At the r2SCAN level, lithium scandium bromide (C2) shows a r2SCAN-calculated ε_inf of 3.51.